According to transition-state theory on r2SCAN+rVV10 (no better than guessing on published processes), the initial uptake of tricarbonyl(trimethylenemethane)ruthenium after the inhibitor N,N-dimethylaniline (100 Pa; a full layer wherever it stays) on uncovered Ru(0001) compared with a SiOCH surrogate, methylated amorphous SiO2 carrying 2.8 Si-bound CH3 and 1.4 OH per nm² (partial pressure of the precursor: 10 Pa) (remark: this method missed its lab check on sticking probabilities; first steps on ideal surfaces, not a film's selectivity; one patch of a glass that a learned potential made; the slab may have a lower form; this approach missed its lab check on selectivity; uptake on Ru(0001) is rough; uptake on SiOCH may be too low) has a log10 of the uptake rate ratio of Ru(0001) to SiOCH at 150 °C of -1.7.